| formula | symmetry | system | theory | remark | theoretical energy band gap [eV] |
|---|---|---|---|---|---|
| triclinic Cd2ZnMg3S4Se2 | No. 1 | - | SCAN0 | - | 4.14 |
| half-Heusler BiNiSc | - | (110) surface plane, 8.7 Å thick layer | HSE06 | - | 0.41 |
| tetragonal MnCs2F2Cl4 | No. 139 | (100) surface plane, 3.4 Å thick layer | HISS | - | 2.70 |
| orthorhombic Pt3Ti3Ge2Si | No. 44 | (100) surface plane, 4.2 Å thick layer | HSE06 | - | 0.47 |
| monoclinic PbCs2SbH | No. 11 | (010) surface plane, 9.3 Å thick layer | HISS | - | 0.43 |
| orthorhombic Mo3V | No. 71 | - | HSE06 | - | 0.00 |
| rhombohedral SnGa2I6 | No. 146 | 2D form, N = 2 layers | HISS | - | 3.15 |
| Na6AsPS8 | Pm | - | r²SCAN | - | 2.58 |
| cubic CoPSe | No. 198 | (001) surface plane, 11.0 Å thick layer | HSE06 | - | 1.05 |
| monoclinic Sc2SeSTe | No. 8 | - | r²SCAN0 | - | 1.69 |
| W3Mo | I4/mmm | (100) surface, 4.5 Å film | HSE06 | - | 0.00 |
| ZnCdGe2N4 | Pc | - | GW (G0W0 from r²SCAN) | - | 2.73 |
| tetragonal In4PdY5 | No. 123 | (110) surface plane, 7.4 Å thick layer | HISS | - | 0.00 |
| HNiOCl | P63mc | - | PBEsol | - | 0.63 |
| HfPt2Se3Te3 | Cm | sheet, 1 layer | HSE06+D3(BJ) | - | 0.64 |
| tetragonal TaNa2RbSe4 | No. 121 | (100) surface plane, 3.8 Å thick layer | HSE06 | - | 2.85 |
| rhombohedral AlZnCu2Sc4 | No. 166 | - | PBEsol | - | 0.00 |
| orthorhombic InAg2SbSe4 | No. 39 | - | HSE06 | - | 1.87 |
| monoclinic Ni3Pt4WMo | No. 8 | - | HISS+SOC | - | 0.00 |
| orthorhombic B3InSb3As | No. 25 | - | HSE06 | - | 0.00 |
| rhombohedral InGeTe3 | No. 148 | 2D form, 1L | LDA | - | 0.86 |
| tetragonal K3OBr | No. 127 | (100) surface plane, 10.9 Å thick layer | AM05 | doubtful | 1.13 |
| BiSbGe2O7 | C2 | - | GW (G0W0 from r²SCAN) | - | 3.21 |
| hexagonal Ni2PTe2 | No. 194 | - | rVV10 | - | 0.00 |